Calculations on a vacancy of N in BN (F-43m) (in its lowest form at each charge) with hybrid DFT (HSE06) (remark: not checked against measurements) yield a change in formation energy at a hydrostatic volume change of -1.5% (charge 0) of -54 meV, a change in formation energy at a hydrostatic volume change of +1.5% (charge 0) of 43 meV, a change in formation energy at -2% biaxial strain in the (001) plane in the most favourable orientation (charge 0) of -488 meV, a change in formation energy at -1% strain under uniaxial stress along [110] in the most favourable orientation (charge 0) of -118 meV and a change in formation energy at +1% strain under uniaxial stress along [110] in the most favourable orientation (charge 0) of -29 meV.
Calculations on the Si(Hf)–H(i) pair in polar orthorhombic HfO2 (Pca21, no. 29) (most stable configuration of each charge state) with hybrid DFT (HSE06) (remark: not checked against measurements) yield a change in formation energy at a hydrostatic volume change of -1.5% (charge -1, Fermi level at the valence band top) of 156 meV, a change in formation energy at a hydrostatic volume change of +1.5% (charge -1, Fermi level at the valence band top) of -155 meV, a change in formation energy at -2% biaxial strain in the (001) plane (charge -1, Fermi level at the valence band top) of 268 meV, a change in formation energy at +2% biaxial strain in the (001) plane (charge -1, Fermi level at the valence band top) of -373 meV, a change in formation energy at -1% strain under uniaxial stress along [100] (charge -1, Fermi level at the valence band top) of 30 meV and a change in formation energy at +1% strain under uniaxial stress along [100] (charge -1, Fermi level at the valence band top) of -35 meV.
Calculations on S on O's site in bixbyite In2O3 (Ia-3) (in its lowest form at each charge) with hybrid DFT (HSE06) (remark: not checked against measurements) yield a change in formation energy at a hydrostatic volume change of -1.5% (charge 0) of 225 meV, a change in formation energy at a hydrostatic volume change of +1.5% (charge 0) of -219 meV, a change in formation energy at -2% biaxial strain in the (001) plane in the most favourable orientation (charge 0) of 228 meV, a change in formation energy at +2% biaxial strain in the (001) plane in the most favourable orientation (charge 0) of -352 meV, a change in formation energy at -1% strain under uniaxial stress along [110] in the most favourable orientation (charge 0) of 8 meV and a change in formation energy at +1% strain under uniaxial stress along [110] in the most favourable orientation (charge 0) of -102 meV.
Calculations on the F(C)–F(i) pair in 4H-SiC (P63mc, no. 186) (most stable configuration of each charge state) with hybrid DFT (HSE06) (remark: not checked against measurements) yield a change in formation energy at a hydrostatic volume change of -1.5% (charge 0) of 260 meV, a change in formation energy at a hydrostatic volume change of +1.5% (charge 0) of -255 meV, a change in formation energy at -2% biaxial strain in the (001) plane (charge 0) of 528 meV, a change in formation energy at +2% biaxial strain in the (001) plane (charge 0) of -648 meV, a change in formation energy at -1% strain under uniaxial stress along [100] in the most favourable orientation (charge 0) of 94 meV and a change in formation energy at +1% strain under uniaxial stress along [100] in the most favourable orientation (charge 0) of -133 meV.
Calculations on the Ge(Al) defect in AlN (most stable configuration of each charge state) with hybrid DFT (HSE06) (remark: not checked against measurements) yield a change in formation energy at a hydrostatic volume change of -1.5% (charge -1, Fermi level at the valence band top) of 181 meV, a change in formation energy at a hydrostatic volume change of +1.5% (charge -1, Fermi level at the valence band top) of -181 meV, a change in formation energy at -2% biaxial strain in the (001) plane (charge -1, Fermi level at the valence band top) of 265 meV, a change in formation energy at +2% biaxial strain in the (001) plane (charge -1, Fermi level at the valence band top) of -328 meV, a change in formation energy at -1% strain under uniaxial stress along [100] (charge -1, Fermi level at the valence band top) of 52 meV and a change in formation energy at +1% strain under uniaxial stress along [100] (charge -1, Fermi level at the valence band top) of -59 meV.
With hybrid DFT (HSE06), we obtain for Ni on Si's site in diamond cubic Si (Fd-3m) (in its lowest form at each charge) a change in formation energy at a hydrostatic volume change of -1.5% (charge +1, Fermi level at the valence band top) of -64 meV, a change in formation energy at a hydrostatic volume change of +1.5% (charge +1, Fermi level at the valence band top) of 58 meV and a change in formation energy at +1% strain under uniaxial stress along [110] in the most favourable orientation (charge +1, Fermi level at the valence band top) of -4 meV.
Calculations on the Zn(Ni) defect in Ni with RPBE (remark: this method missed its lab check) yield a change in formation energy at a hydrostatic volume change of -1.5% of 37 meV, a change in formation energy at a hydrostatic volume change of +1.5% of -37 meV, a change in formation energy at -2% biaxial strain in the (111) plane of 72 meV, a change in formation energy at +2% biaxial strain in the (111) plane of -69 meV, a change in formation energy at -1% strain under uniaxial stress along [100] of 7 meV and a change in formation energy at +1% strain under uniaxial stress along [100] of -7 meV.
Calculations on the Mg(Hf)–H(i) pair in monoclinic HfZrO4 (Pc, no. 7) (ordered alloy, lowest-energy configuration for each charge state) with hybrid DFT (HSE06) (remark: not checked against measurements) yield a change in formation energy at a hydrostatic volume change of -1.5% (charge -1, Fermi level at the valence band top) of 36 meV, a change in formation energy at a hydrostatic volume change of +1.5% (charge -1, Fermi level at the valence band top) of -43 meV, a change in formation energy at -2% biaxial strain in the (001) plane (charge -1, Fermi level at the valence band top) of -29 meV, a change in formation energy at +2% biaxial strain in the (001) plane (charge -1, Fermi level at the valence band top) of -41 meV, a change in formation energy at -1% strain under uniaxial stress along [100] (charge -1, Fermi level at the valence band top) of -18 meV and a change in formation energy at +1% strain under uniaxial stress along [100] (charge -1, Fermi level at the valence band top) of 10 meV.
With hybrid DFT (HSE06), we obtain for the N(O) defect in monoclinic InGaZnO4 (P2/m, no. 10) (ordered-cation model, ground-state structure for each q) (remark: not checked against measurements) a change in formation energy at a hydrostatic volume change of -1.5% (charge -1, Fermi level at the valence band top) of 18 meV, a change in formation energy at a hydrostatic volume change of +1.5% (charge -1, Fermi level at the valence band top) of -22 meV, a change in formation energy at -2% biaxial strain in the (001) plane (charge -1, Fermi level at the valence band top) of 136 meV, a change in formation energy at +2% biaxial strain in the (001) plane (charge -1, Fermi level at the valence band top) of -137 meV, a change in formation energy at -1% strain under uniaxial stress along [100] (charge -1, Fermi level at the valence band top) of 19 meV and a change in formation energy at +1% strain under uniaxial stress along [100] (charge -1, Fermi level at the valence band top) of -18 meV.
With hybrid DFT (HSE06), we obtain for Os on Si's site in β-Si3N4 (P63/m) (in its lowest form at each charge) (remark: the supercell may bias an open shell's anisotropy; not checked against measurements) a change in formation energy at a hydrostatic volume change of -1.5% (charge +1, Fermi level at the valence band top) of 157 meV, a change in formation energy at a hydrostatic volume change of +1.5% (charge +1, Fermi level at the valence band top) of -160 meV, a change in formation energy at -2% biaxial strain in the (001) plane (charge +1, Fermi level at the valence band top) of 198 meV, a change in formation energy at +2% biaxial strain in the (001) plane (charge +1, Fermi level at the valence band top) of -330 meV, a change in formation energy at -1% strain under uniaxial stress along [100] in the most favourable orientation (charge +1, Fermi level at the valence band top) of -29 meV and a change in formation energy at +1% strain under uniaxial stress along [100] in the most favourable orientation (charge +1, Fermi level at the valence band top) of -81 meV.
Calculations on Re on Si's site in alpha-quartz SiO2 (P3221) (in its lowest form at each charge) with hybrid DFT (HSE06) (remark: the supercell may bias an open shell's anisotropy; not checked against measurements) yield a change in formation energy at a hydrostatic volume change of -1.5% (charge +1, Fermi level at the valence band top) of 19 meV, a change in formation energy at a hydrostatic volume change of +1.5% (charge +1, Fermi level at the valence band top) of -14 meV, a change in formation energy at -2% biaxial strain in the (001) plane (charge +1, Fermi level at the valence band top) of 17 meV, a change in formation energy at +2% biaxial strain in the (001) plane (charge +1, Fermi level at the valence band top) of -11 meV, a change in formation energy at -1% strain under uniaxial stress along [100] in the most favourable orientation (charge +1, Fermi level at the valence band top) of -10 meV and a change in formation energy at +1% strain under uniaxial stress along [100] in the most favourable orientation (charge +1, Fermi level at the valence band top) of -4 meV.
With hybrid DFT (HSE06), we obtain for Ga on C's site in C (Fd-3m) (in its lowest form at each charge) a change in formation energy at a hydrostatic volume change of -1.5% (charge -1, Fermi level at the valence band top) of 481 meV, a change in formation energy at a hydrostatic volume change of +1.5% (charge -1, Fermi level at the valence band top) of -471 meV, a change in formation energy at -2% biaxial strain in the (001) plane in the most favourable orientation (charge -1, Fermi level at the valence band top) of 989 meV, a change in formation energy at +2% biaxial strain in the (001) plane in the most favourable orientation (charge -1, Fermi level at the valence band top) of -1354 meV, a change in formation energy at -1% strain under uniaxial stress along [110] in the most favourable orientation (charge -1, Fermi level at the valence band top) of 225 meV and a change in formation energy at +1% strain under uniaxial stress along [110] in the most favourable orientation (charge -1, Fermi level at the valence band top) of -338 meV.
With hybrid DFT (HSE06), we obtain for Al on Si's site in HfSiO4 (I41/amd) (in its lowest form at each charge) (remark: not checked against measurements) a change in formation energy at a hydrostatic volume change of -1.5% (charge -1, Fermi level at the valence band top) of 112 meV, a change in formation energy at a hydrostatic volume change of +1.5% (charge -1, Fermi level at the valence band top) of -113 meV, a change in formation energy at -2% biaxial strain in the (001) plane (charge -1, Fermi level at the valence band top) of 86 meV, a change in formation energy at +2% biaxial strain in the (001) plane (charge -1, Fermi level at the valence band top) of -78 meV, a change in formation energy at -1% strain under uniaxial stress along [100] (charge -1, Fermi level at the valence band top) of 18 meV and a change in formation energy at +1% strain under uniaxial stress along [100] (charge -1, Fermi level at the valence band top) of -19 meV.
Calculations on the Cl(O)–V(O) pair in sapphire (Al2O3) (most stable configuration of each charge state) with hybrid DFT (HSE06) (remark: not checked against measurements) yield a change in formation energy at a hydrostatic volume change of -1.5% (charge +1, Fermi level at the valence band top) of 247 meV, a change in formation energy at a hydrostatic volume change of +1.5% (charge +1, Fermi level at the valence band top) of -249 meV, a change in formation energy at -2% biaxial strain in the (001) plane (charge +1, Fermi level at the valence band top) of 568 meV, a change in formation energy at +2% biaxial strain in the (001) plane (charge +1, Fermi level at the valence band top) of -384 meV, a change in formation energy at -1% strain under uniaxial stress along [100] in the most favourable orientation (charge +1, Fermi level at the valence band top) of 68 meV and a change in formation energy at +1% strain under uniaxial stress along [100] in the most favourable orientation (charge +1, Fermi level at the valence band top) of -86 meV.
With hybrid DFT (HSE06), we obtain for the Be(Ga) defect in monoclinic Ga2O3 (most stable configuration of each charge state) (remark: not checked against measurements) a change in formation energy at a hydrostatic volume change of -1.5% (charge -1, Fermi level at the valence band top) of -124 meV, a change in formation energy at a hydrostatic volume change of +1.5% (charge -1, Fermi level at the valence band top) of 114 meV, a change in formation energy at -2% biaxial strain in the (001) plane (charge -1, Fermi level at the valence band top) of -219 meV, a change in formation energy at +2% biaxial strain in the (001) plane (charge -1, Fermi level at the valence band top) of 102 meV, a change in formation energy at -1% strain under uniaxial stress along [100] (charge -1, Fermi level at the valence band top) of -11 meV and a change in formation energy at +1% strain under uniaxial stress along [100] (charge -1, Fermi level at the valence band top) of 7 meV.
Calculations on the Mn(Ga) defect in GaN (most stable configuration of each charge state) with hybrid DFT (HSE06) (remark: not checked against measurements) yield a change in formation energy at a hydrostatic volume change of -1.5% (charge -1, Fermi level at the valence band top) of 83 meV, a change in formation energy at a hydrostatic volume change of +1.5% (charge -1, Fermi level at the valence band top) of -84 meV, a change in formation energy at -2% biaxial strain in the (001) plane (charge -1, Fermi level at the valence band top) of 93 meV, a change in formation energy at +2% biaxial strain in the (001) plane (charge -1, Fermi level at the valence band top) of -269 meV, a change in formation energy at -1% strain under uniaxial stress along [100] in the most favourable orientation (charge -1, Fermi level at the valence band top) of -20 meV and a change in formation energy at +1% strain under uniaxial stress along [100] in the most favourable orientation (charge -1, Fermi level at the valence band top) of -58 meV.
Calculations on Y on Ge's site in rutile GeO2 (P42/mnm) (in its lowest form at each charge) with hybrid DFT (HSE06) (remark: the supercell may bias an open shell's anisotropy; not checked against measurements) yield a change in formation energy at a hydrostatic volume change of -1.5% (charge +1, Fermi level at the valence band top) of 402 meV, a change in formation energy at a hydrostatic volume change of +1.5% (charge +1, Fermi level at the valence band top) of -394 meV, a change in formation energy at -2% biaxial strain in the (001) plane (charge +1, Fermi level at the valence band top) of 576 meV, a change in formation energy at +2% biaxial strain in the (001) plane (charge +1, Fermi level at the valence band top) of -504 meV, a change in formation energy at -1% strain under uniaxial stress along [100] (charge +1, Fermi level at the valence band top) of 64 meV and a change in formation energy at +1% strain under uniaxial stress along [100] (charge +1, Fermi level at the valence band top) of -84 meV.
Calculations on the H(i) defect in Ge (most stable configuration of each charge state) with hybrid DFT (HSE06) yield a change in formation energy at a hydrostatic volume change of -1.5% (charge -1, Fermi level at the valence band top) of 28 meV, a change in formation energy at a hydrostatic volume change of +1.5% (charge -1, Fermi level at the valence band top) of -31 meV, a change in formation energy at -2% biaxial strain in the (001) plane in the most favourable orientation (charge -1, Fermi level at the valence band top) of -60 meV, a change in formation energy at +2% biaxial strain in the (001) plane in the most favourable orientation (charge -1, Fermi level at the valence band top) of -240 meV, a change in formation energy at -1% strain under uniaxial stress along [110] in the most favourable orientation (charge -1, Fermi level at the valence band top) of -58 meV and a change in formation energy at +1% strain under uniaxial stress along [110] in the most favourable orientation (charge -1, Fermi level at the valence band top) of -59 meV.